DFT results

Crystal & Symmetry & Case & Theory & Remark & Surface energy γ [J/m2] \\
\hline
In$_3$S & R-3m, no. 166 & (0001) surface plane & r2SCAN+rVV10 & - & 0.4 \\
GdNi2 & Fd-3m & (311) surface & r2SCAN & - & 1.5 \\
InAl$_2$P$_3$ & Cmc2$_1$, no. 36 & (100) surface plane & r2SCAN & - & 0.8 \\
NaAs & P2$_1$/c, no. 14 & (001) surface plane & r2SCAN+rVV10 & - & 0.4 \\
ScHf$_3$ & Cmcm, no. 63 & (130) surface plane & r2SCAN & - & 1.9 \\
Sc$_3$GaS & Pnma, no. 62 & (203) surface plane & r2SCAN & - & 1.2 \\
TiW3 & Fm-3m & (111) surface & r2SCAN & - & 3.3 \\
D019 Fe3Sn & P63/mmc & (21-30) surface & r2SCAN & - & 1.4 \\
Zn2Sn2As3P & C2 & (31-1) surface & r2SCAN+rVV10 & may be polar & 0.9 \\
β-Ga$_2$Se$_3$ & - & (100) surface plane & r2SCAN+rVV10 & may be polar & 0.6 \\
HoNiCu$_4$ & Cmmm, no. 65 & (110) surface plane, NSP calculation & r2SCAN & - & 1.6 \\
Tb$_3$In$_5$S$_{12}$ & P2$_1$/m, no. 11 & (100) surface plane & r2SCAN & - & 0.7 \\
Ag$_2$SiO$_3$ & P2$_1$2$_1$2$_1$, no. 19 & (011) surface plane & PBEsol & - & 0.6 \\
AlI3Cl4 & Pmn21 & (011) surface & r2SCAN+rVV10 & - & 0.1 \\
Mg$_3$CdS$_4$ & P-43m, no. 215 & (110) surface plane & r2SCAN & - & 0.6 \\
Zr$_7$Te & Fm-3m, no. 225 & (311) surface plane & r2SCAN & - & 1.6 \\
CuFeO$_3$ & R-3, no. 148 & (01-12) surface plane & r2SCAN & - & 1.0 \\
CuAu-ordered CuInS$_2$ & P-4m2, no. 115 & (001) surface plane & r2SCAN & - & 0.3 \\
Mg$_2$Pd$_5$Al & Pbam, no. 55 & (100) surface plane & r2SCAN & - & 1.6 \\
MgZnTe2 & P-4m2 & (001) surface & r2SCAN+rVV10 & - & 0.5 \\
Na$_5$Zr$_2$F$_{13}$ & C2/m, no. 12 & (20-1) surface plane & r2SCAN & - & 0.4 \\
monoclinic RaY₂F₈ (001) & C2/m, #12 & - & r2SCAN & - & 0.6 \\
LiNb$_2$O$_5$ & P1, no. 1 & (111) surface plane & r2SCAN & may be polar & 0.9 \\
Ba3Se2S & P-3m1 & (01-12) surface & r2SCAN+rVV10 & - & 0.5 \\
TaVB$_4$ & P6/mmm, no. 191 & (20-23) surface plane & r2SCAN & - & 2.4 \\
SrIr$_2$GaSi & P4/nmm, no. 129 & (102) surface plane & r2SCAN & - & 1.4 \\
CsMnH$_3$ & R-3m, no. 166 & (20-25) surface plane & r2SCAN & may be polar & 0.3 \\
Mg$_2$HgZnS$_4$ & I-42m, no. 121 & (110) surface plane & r2SCAN & - & 0.5 \\
Ag$_2$GeTeS$_2$ & Cc, no. 9 & (100) surface plane & r2SCAN & - & 0.1 \\
H-LaBO$_3$ & - & (10-1) surface plane & r2SCAN & - & 0.8 \\
KBaCu$_2$Te$_4$ & I4mm, no. 107 & (108) surface plane & r2SCAN+rVV10 & perhaps lowered by a distortion & 0.5 \\
rock-salt ScP & Fm-3m, no. 225 & (100) surface plane & r2SCAN & - & 0.8 \\